Ir(111)-(2×2) with 0.25 ML of O in fcc sites, C atom (bonded to H and 2 C, and to Ir of the surface) of intact adsorbed MgCp2, coverage 0.98 per nm²
functional: RPBE ΔSCF on r²SCAN+rVV10 geometries
remark: its lab check passed, but had no case like this; partly dissociated, with a bond stretched by over 18%
binding energy of the C 1s photoemission line (zero at the Fermi level, calibrated using one measured line): 283.78 eV

bare monoclinic HfO2(-111), C atom (bonded to 3 H and In; C-In 2.18 Å) of intact adsorbed InMe3, coverage 0.76 per nm²
functional: r²SCAN ΔSCF on r²SCAN+rVV10 geometries
remark: its lab check passed, but had no case like this
C 1s XPS peak position on a binding-energy scale zeroed at the adsorbate-free surface's vacuum level and calibrated with one measured line: 288.73 eV

bare Mo(110) surface, C atom (bonded to 3 H and N; 2.8 Å above the adsorbate-free surface's top heavy atom; one of 4 alike) of intact adsorbed Sn(NMe2)4, coverage 0.89 per nm²
functional: PBEsol ΔSCF on r²SCAN+rVV10 geometries
remark: its lab check passed, but had no case like this; at best metastable, as a reacted form is lower
binding energy of the C 1s photoemission line (zero at the Fermi level, calibrated using one measured line): 285.23 eV

hydroxylated bixbyite In2O3(111), with 3.4 bridging OH per nm², C atom (in C9H24HfN3; bonded to 3 H and N; C-N 1.45 Å) of the adsorbed product of the step O-H* + Hf(NEtMe)4 → O-Hf(NEtMe)3* + HNEtMe, coverage 0.56 per nm²
functional: PBEsol ΔSCF on r²SCAN+rVV10 geometries
remark: its lab check passed, but had no case like this; the product may have lower forms
C 1s XPS peak position on a binding-energy scale zeroed at the adsorbate-free surface's vacuum level and calibrated with one measured line: 289.61 eV

amorphous SiO2 with 4.1 OH per nm², C atom (bonded to 2 N, and to Si of the surface) of intact adsorbed 1,3-dimethylimidazol-2-ylidene, coverage 0.69 per nm²
functional: HSE06 ΔSCF on r²SCAN+rVV10 geometries
remark: its lab check passed, but had no case like this; one small patch, and a learned potential made the glass; the surface is metastable, as it has a lower form; at best metastable, as a reacted form is lower
C 1s XPS peak position on a binding-energy scale zeroed at the adsorbate-free surface's vacuum level and calibrated with one measured line: 292.34 eV

bare Ru(0001) surface, C atom (in C10H24N3W; bonded to 3 H and C; one of 6 alike) of reacted W(NtBu)2(NMe2)2 (split into C10H24N3W (on Ru) and C2H6N (on Ru)), coverage 0.63 per nm²
functional: PBEsol ΔSCF on r²SCAN+rVV10 geometries
remark: its lab check passed, but had no case like this; other products may be lower; a charge-transfer final state, so the main line may lie higher
binding energy of the C 1s photoemission line (zero at the Fermi level, calibrated using one measured line): 285.01 eV

Cl/Si(100)-(2×1) (1 ML, one Cl per dimer atom), C atom (bonded to H, C and N; one of 2 alike) of intact adsorbed 1,3-dimethylimidazol-2-ylidene, coverage 0.85 per nm²
functional: HSE06 ΔSCF on r²SCAN+rVV10 geometries
remark: a bond of the surface opens; less sure, as electrons probably drifted into a level that the hole pulls down
C 1s XPS peak position on a binding-energy scale zeroed at the adsorbate-free surface's vacuum level and calibrated with one measured line: 291.92 eV

bare RuAl(110), C atom (bonded to H and 2 C, and to Ru of the surface; one of 3 alike) of intact adsorbed pyridine, coverage 1.00 per nm²
functional: PBEsol ΔSCF on r²SCAN+rVV10 geometries
remark: its lab check passed, but had no case like this
binding energy of the C 1s photoemission line (zero at the Fermi level, calibrated using one measured line): 284.29 eV

bare Rh(111) surface, C atom (bonded to 3 H and C) of intact adsorbed EtOH, coverage 1.01 per nm²
functional: PBEsol ΔSCF on r²SCAN+rVV10 geometries
binding energy of the C 1s photoemission line (zero at the Fermi level, calibrated using one measured line): 284.40 eV

β-Si3N4(0001) with 6.0 NH2 and 6.0 NH per nm², C atom (in C2H7GaN; bonded to 3 H and C) of the adsorbed product of the step N-GaEt2* + NH3 → N-GaEt(NH2)* + C2H6 (earlier: GaEt3 binds at N-H and loses Et as C2H6), coverage 0.67 per nm²
functional: r²SCAN ΔSCF on r²SCAN+rVV10 geometries
remark: its lab check passed, but had no case like this; the product may have lower forms
C 1s XPS peak position on a binding-energy scale zeroed at the adsorbate-free surface's vacuum level and calibrated with one measured line: 288.88 eV

bare cubic TaN(100), distorted, C atom (in C3H9Si; bonded to 3 H and Si; one of 3 alike) of reacted SiMe3(NMe2) (split into C3H9Si (on N) and C2H6N (on Ta)), coverage 0.65 per nm²
functional: r²SCAN ΔSCF on r²SCAN+rVV10 geometries
remark: its lab check passed, but had no case like this; the thin slab distorts; the surface is metastable, as it has a lower form; the slab is probably too thin, so it may be 0.4 eV off; other products may be lower
binding energy of the C 1s photoemission line (zero at the Fermi level, calibrated using one measured line): 285.14 eV

TiSi$_{2}$(001) (Strukturbericht C54, clean surface), C atom (bonded to O and 2 C, and to Si of the surface) of intact adsorbed hexafluoroacetylacetone (enol), coverage 0.64 per nm²
functional: PBEsol ΔSCF on r²SCAN+rVV10 geometries
remark: its lab check passed, but had no case like this; the thin slab distorts; the surface is metastable, as it has a lower form
binding energy of the C 1s photoemission line (zero at the Fermi level, calibrated using one measured line): 286.88 eV

bare CoSi2(111), ending in a Si-Co-Si trilayer, C atom (bonded to H and 2 C; one of 5 alike) of intact adsorbed aniline, coverage 0.91 per nm²
functional: r²SCAN ΔSCF on r²SCAN+rVV10 geometries
remark: its lab check passed, but had no case like this
binding energy of the C 1s photoemission line (zero at the Fermi level, calibrated using one measured line): 284.46 eV

bare, unpassivated (110) NiAl, C atom (bonded to 3 H and O) of intact adsorbed MeOH, coverage 1.08 per nm²
functional: RPBE ΔSCF on r²SCAN+rVV10 geometries
remark: its lab check passed, but had no case like this
binding energy of the C 1s photoemission line (zero at the Fermi level, calibrated using one measured line): 286.79 eV

gaseous N,N'-diisopropylformamidine (HiPr-fmd), C atom (bonded to 3 H and C; the higher in binding energy of 2 such; one of 2 alike), isolated molecule
functional: r²SCAN ΔSCF on r²SCAN+rVV10 geometries
binding energy E$_{b}$ of the carbon 1s level with respect to the vacuum level on a scale anchored to one measured peak: 290.22 eV
C 1s binding energy shift relative to C bonded to 4 H in gas-phase CH$_{4}$: -0.62 eV
C 1s CLS in the initial-state approximation, relative to C bonded to 4 H in an isolated CH$_{4}$ molecule: 0.13 eV
screening contribution to the C 1s binding energy shift with respect to C bound to 4 H atoms in gaseous CH$_{4}$: -0.75 eV

gaseous N-methylmethanimine (MeNCH2), C atom (bonded to 2 H and N), isolated molecule
functional: PBEsol ΔSCF on r²SCAN+rVV10 geometries
binding energy E$_{b}$ of the carbon 1s level with respect to the vacuum level on a scale anchored to one measured peak: 291.87 eV
C 1s binding energy shift relative to C bonded to 4 H in gas-phase CH$_{4}$: 1.03 eV